Crystal & Space group & Case & Method & Remark & Result \\
\hline
KTlCl$_{4}$ & #88 & (001) facet, 11.3 Å film & mBEEF & doubtful: it includes the strain energy of another functional's geometry & surface energy per unit area 0.12 J m-2 \\
CaPdCuGa & #160 & (11-20) facet, 8.6 Å film & DFT-r2SCAN & - & work function Φ 3.90 eV \\
SrCaPd$_{2}$Ag$_{2}$ & #44 & - & WC & - & V/N 20.3 Å^3/atom \\
Sc2ZrPd & P4/mmm & - & DFT-HSE06 & doubtful: it includes the strain energy of another functional's geometry & heat of formation -0.50 eV atom⁻¹ \\
Fe4Sb4Se3S & P1 & - & DFT-HSE06 & - & heat of formation 0.01 eV atom⁻¹ \\
Na$_{2}$LiCoH$_{6}$ & #164 & - & r²SCAN+rVV10 & - & V/N 10.2 Å^3/atom \\
CuSnS$_{3}$ & #11 & - & rMS-RPBEl & doubtful: it includes the strain energy of another functional's geometry & heat of formation -0.08 eV atom⁻¹ \\
AgInHfS$_{3}$ & #63 & (010) facet, 15.0 Å film & DFT-HSE06 & - & ionisation energy 5.11 eV \\
InGa4AlSb6 & Cm & (010) surface, 6.5 Å film & DFT-HSE06 & - & electron affinity (EA) 4.22 eV \\
KRbSn2S2O & C2/m & - & DFT (LDA) & - & m$_{e}$* 0.21 m0 \\
PdAu$_{3}$In$_{2}$ & #12 & Ag$_{\mathrm{Au}}$ (next to 8 Au, 3 In and 1 Pd), 1 in 18 & DFT-HSE06 & - & DOS within ~0.4 eV of E$_{F}$ 0.255 states/eV per atom \\
Ti5Se4 & I4/m & (001) surface, 5.1 Å film & DFT-PBEsol & - & DOS within ~0.2 eV of E$_{F}$ 0.968 states/eV per atom \\
SrMgAlSn$_{2}$ & #119 & Bi$_{\mathrm{Sn}}$, 1 in 10 & r²SCAN+SOC & doubtful: it includes the strain energy of another functional's geometry & ΔE$_{sub}$ -0.04 eV \\
Nb$_{4}$InC$_{2}$O & #187 & v$_{\mathrm{In}}^{0}$, 32-atom cell, from the pure elements & TM & doubtful: it includes the strain energy of another functional's geometry & formation enthalpy 2.30 eV \\
Pb$_{2}$Sn$_{4}$S$_{3}$Se$_{3}$ & #10 & (110) facet, 7.2 Å film & r²SCAN+rVV10 & - & surface energy per unit area 0.39 J m-2 \\
Y$_{2}$Cu$_{2}$Te & #187 & Ni$_{\mathrm{Cu}}$ (site 2 of 2), 1 in 12 & DFT-r2SCAN & - & ΔE$_{sub}$ -0.25 eV \\
LiH2SeI & Pmma & neutral I vacancy, 40-atom cell & DFT (LDA) & - & total spin magnetic moment of the cell 1 Bohr magnetons; maximum local spin moment 0.040 Bohr magnetons \\
CaNi$_{2}$Ga$_{2}$ & #139 & - & MACE-MPA-0 (machine-learned potential) & without LO-TO splitting & maximum zone-center phonon frequency (no LO-TO splitting) 195 cm-1 \\
GaAl2P3 & P3m1 & B substituting for Ga (site 2 of 2), 1 in 8 & DFT-PBEsol & - & ΔE$_{sub}$ 1.36 eV \\
MgCuSb & Cmc21 & Sn substituting for Sb, 1 in 8 & r²SCAN+SOC & doubtful: it includes the strain energy of another functional's geometry & ΔE$_{sub}$ 0.31 eV \\
RuNi4Al5 & P4/mmm & - & MACE-MPA-0 (machine-learned potential) & - & heat of formation -0.67 eV atom⁻¹ \\
GeS2 & Fdd2 & (010) surface, 20.7 Å film & optPBE-vdW & - & electron affinity (EA) 4.73 eV \\
Ta4WC2N3 & Cm & neutral Ta vacancy (next to 3 C and 3 N), 30-atom cell, from the pure elements & optPBE-vdW & doubtful: it includes the strain energy of another functional's geometry & formation enthalpy 4.08 eV \\
HfZr$_{3}$N$_{4}$ & #12 & - & SevenNet-0 (machine-learned potential) & - & isotropic shear modulus μ (Hill approximation) 98.35 GPa; Young's modulus (Voigt–Reuss–Hill average) 262.5 GPa; isotropic Poisson ratio (VRH) 0.335 \\
Ta$_{5}$BGe$_{3}$ & #193 & - & BEEF-vdW & - & DOS within ~0.4 eV of E$_{F}$ 0.430 states/eV per atom \\
LaCoIr & Imma & - & rMS-RPBEl & doubtful: it includes the strain energy of another functional's geometry & alloy formation enthalpy from the Fd-3m parent compounds LaIr$_{2}$ and LaCo$_{2}$ -5.643 meV per atom \\
Rb$_{2}$AsP$_{2}$ & #69 & - & PBE0 & - & calculated widest band gap in the vicinity of the Fermi level 1.873 eV; calculated occupied-unoccupied gap 1.873 eV \\
Rh$_{5}$Ge$_{3}$ & - & film, in (100) orientation,, about 14 Å thick, with Pd for the outermost Rh & DFT-HSE06 & - & work function Φ 4.48 eV \\
MgZn$_{5}$Se$_{2}$Te$_{4}$ & #156 & Se$_{\mathrm{i}}^{0}$, 36-atom cell, from the pure elements & DFT-r2SCAN & - & formation enthalpy 1.28 eV \\
Ga$_{2}$AsBi & #122 & (110) facet, 10.6 Å film & DFT-r2SCAN & - & surface energy per unit area 0.53 J m-2 \\
TaIrCo$_{4}$ & #216 & Zn$_{\mathrm{Co}}$, 1 in 16 & DFT-PBEsol & - & ΔE$_{sub}$ 0.00 eV \\
La$_{5}$P$_{4}$S & #12 & Se$_{\mathrm{P}}$ (site 1 of 2), 1 in 12 & DFT (LDA) & doubtful: it includes the strain energy of another functional's geometry & ΔE$_{sub}$ -1.19 eV \\